Calculated properties

DFT (r2SCAN) run on monoclinic Hf2Ti4Ge3N3 (space group C2/c) finished: states at the Fermi level = 0.48 per eV per atom